Calculated properties

Q: What does DFT-HSE06 give for Sn on Hf's site in monoclinic HfO2 (space group P21/c) (charge -1, spin 1/2, about C1 symmetry, nucleus: O with 3 Hf at 2.09 to 2.21 Å and 1 Sn at 2.36 Å, 2.36 Å from the atom with the most spin) (remark: this charge is never the stable one)?
A: The principal ¹⁷O hyperfine value (smallest in size) is -55.2 MHz, the principal ¹⁷O hyperfine value (middle in size) is -55.5 MHz, the principal ¹⁷O hyperfine value (largest in size) is -73.8 MHz and the core-polarization part of the isotropic ¹⁷O hyperfine coupling is 3.95 MHz.

Q: What does DFT-HSE06 give for a complex of hydrogen at an interstitial site and a silicon vacancy in low quartz (SiO2) (charge +1, spin 1, about C1 symmetry, nucleus: O with 1 O at 1.21 Å, part of the defect and with the most spin)?
A: The principal ¹⁷O hyperfine value (smallest in size) is 59.2 MHz, the principal ¹⁷O hyperfine value (middle in size) is -83.7 MHz, the principal ¹⁷O hyperfine value (largest in size) is -84.7 MHz and the core-polarization part of the isotropic ¹⁷O hyperfine coupling is 77.4 MHz.